Computed values

According to rev-vdW-DF2, CH₂CH(O)CHCH_ads on iridium (111) has a minimum adsorbate–surface C–Ir distance of 2.04 Å, a minimum adsorbate–surface O–Ir distance of 1.97 Å, a longest C-C bond length in the adsorbate of 1.54 Å and a C–O bond length in the adsorbate of 1.40 Å.